1. CuBC4N4 (P-43m), Ni substituting for B, 1 in 4: DFT-r2SCAN net spin magnetic moment per cell 1 μB, highest spin magnetic moment among all atomic sites 0.206 μB
2. F2OV (Pnn2), Mn_{V}, site fraction 1/8: DFT-PBEsol net spin magnetic moment per cell 10 μB, highest spin magnetic moment among all atomic sites 3.441 μB
3. Ga3P2As (P63mc), Cd substituting for Ga (next to 1 As and 3 P), 1 in 24: DFT-r2SCAN (remark: doubtful: the moment doesn't fit the electron count, so bands are partly filled on this k-mesh) net spin magnetic moment per cell 0.552 μB, highest spin magnetic moment among all atomic sites 0.060 μB
4. AlInN4Y2 (Pm), Pb_{Al}, site fraction 1/4: DFT-PBEsol net spin magnetic moment per cell 0.926 μB, highest spin magnetic moment among all atomic sites 0.188 μB
5. CdGa4O7 (C2/c), Hg substituting for Ga (site 2 of 2), 1 in 8: DFT-PBEsol net spin magnetic moment per cell 1 μB, highest spin magnetic moment among all atomic sites 0.325 μB
6. BiF6Rh (R-3), Si_{Bi}, site fraction 1/4: DFT-PBEsol net spin magnetic moment per cell 1 μB, highest spin magnetic moment among all atomic sites 0.238 μB
7. AgF6GeTl (F-43m), neutral Ge_{Ag}, 36-atom host supercell: WC net spin magnetic moment per cell 1 μB, highest spin magnetic moment among all atomic sites 0.263 μB
8. H6IrMgNa (F-43m), neutral Na_{Mg}, 36-atom host supercell: rSCAN net spin magnetic moment per cell 1 μB, highest spin magnetic moment among all atomic sites 0.111 μB
9. BN (F-43m), Cu substituting for B, 1 in 27: DFT-PBEsol net spin magnetic moment per cell 2 μB, highest spin magnetic moment among all atomic sites 0.574 μB
10. CaGe3S4 (Pm), Al_{Ge} (site 1 of 3), 8.33% Al-doped: rVV10 (remark: doubtful) net spin magnetic moment per cell 0.333 μB, highest spin magnetic moment among all atomic sites 0.041 μB
11. Cl6K2S (C2/m), Bi_{S}, site fraction 1/4: DFT-r2SCAN net spin magnetic moment per cell 1 μB, highest spin magnetic moment among all atomic sites 0.127 μB
12. BiO4Te (C2), Sn_{Bi} (site 3 of 3), site fraction 1/4: DFT-r2SCAN net spin magnetic moment per cell 0.998 μB, highest spin magnetic moment among all atomic sites 0.207 μB
13. BiGaHRb (P3m1), neutral V_{H}, 36-atom host supercell: DFT-PBEsol (remark: doubtful) net spin magnetic moment per cell 0.500 μB, highest spin magnetic moment among all atomic sites 0.095 μB
14. GaInSe2 (P-6m2), neutral In_{Se} (site 1 of 4), 48-atom host supercell: r²SCAN+rVV10 (remark: doubtful) net spin magnetic moment per cell 0.333 μB, highest spin magnetic moment among all atomic sites 0.045 μB
15. 4H-CSi (P63mc), Mn_{Si} (site 2 of 2), site fraction 1/16: DFT-PBEsol net spin magnetic moment per cell 2.999 μB, highest spin magnetic moment among all atomic sites 2.622 μB
16. Ta2VO6 (P42/mnm), Sn substituting for V, 1 in 4: r²SCAN+rVV10 (remark: not the ground state) net spin magnetic moment per cell 9 μB, highest spin magnetic moment among all atomic sites 2.221 μB
17. Ba2HN (R3m), O_{N}, site fraction 1/7: BLYP (remark: doubtful) net spin magnetic moment per cell 0.001 μB, highest spin magnetic moment among all atomic sites 0.000 μB
18. CrPd14Te (P4/mmm), neutral V_{Pd} (site 2 of 5), 32-atom host supercell: rMS-RPBEl (remark: doubtful) net spin magnetic moment per cell 5.133 μB
19. post-titanite CaGe2O5, Au_{Ge} (6-fold site), site fraction 1/8: r²SCAN+D3(BJ)-ATM net spin magnetic moment per cell 1 μB, highest spin magnetic moment among all atomic sites 0.367 μB
20. Al8C3N4 (R-3m), Mn_{Al} (next to 1 C and 3 N), site fraction 1/24: DFT-PBEsol (remark: doubtful) net spin magnetic moment per cell 3.184 μB
21. CrCsTe2 (R3m), neutral Te_{Cr}, 28-atom host supercell: DFT-PBEsol net spin magnetic moment per cell 19 μB, highest spin magnetic moment among all atomic sites 3.159 μB
22. V2WFe (Fm-3m), Mn substituting for V, 1 in 16: rev-vdW-DF2 (remark: doubtful: the result may owe much to the strain of another method's geometry) net spin magnetic moment per cell 4.874 μB, highest spin magnetic moment among all atomic sites 1.679 μB
23. Y4FeZn3 (P4/mmm), Ga substituting for Zn (14-fold site), 1 in 12: HSEsol (remark: doubtful) net spin magnetic moment per cell 8.656 μB
24. AuCoF6, Rh substituting for Co in a sheet, 1 in 4: DFT-r2SCAN net spin magnetic moment per cell 12 μB, highest spin magnetic moment among all atomic sites 3.003 μB
25. ScCoBN (P4/nmm), neutral Co-on-Sc antisite, 32-atom cell: DFT (LDA) (remark: doubtful) net spin magnetic moment per cell 2.233 μB
26. In6Al2P5As3 (P1), neutral In vacancy (site 2 of 6), 32-atom cell: DFT-HSE06 (remark: doubtful) net spin magnetic moment per cell 0.500 μB, highest spin magnetic moment among all atomic sites 0.306 μB
27. AlGaInP3 (Pm), Ge_{Ga} (site 1 of 2), site fraction 1/4: r²SCAN+rVV10 (remark: doubtful) net spin magnetic moment per cell 0.311 μB, highest spin magnetic moment among all atomic sites 0.050 μB
28. AuCl2IRb4 (P2/m), S_{Cl} (site 2 of 2), site fraction 1/8: DFT-PBEsol net spin magnetic moment per cell 1 μB, highest spin magnetic moment among all atomic sites 0.819 μB
29. Ag2AlBO4 (I-4), Pb_{Al}, site fraction 1/4: r²SCAN+rVV10 net spin magnetic moment per cell 0.926 μB, highest spin magnetic moment among all atomic sites 0.117 μB
30. Al6As3P2Sb (P3m1), Sn_{As} (site 3 of 3), site fraction 1/9: r²SCAN+D3(BJ)-ATM (remark: doubtful) net spin magnetic moment per cell 0.250 μB, highest spin magnetic moment among all atomic sites 0.037 μB
31. chalcopyrite AgAlS2 (I-42d), Pb substituting for Al, 1 in 8: DFT-PBEsol (remark: doubtful: the moment doesn't fit the electron count, so bands are partly filled on this k-mesh) net spin magnetic moment per cell 0.725 μB, highest spin magnetic moment among all atomic sites 0.083 μB
32. SrUO4 (R-3m), N substituting for O (10-fold site), 1 in 16: DFT-r2SCAN net spin magnetic moment per cell 1 μB, highest spin magnetic moment among all atomic sites 0.578 μB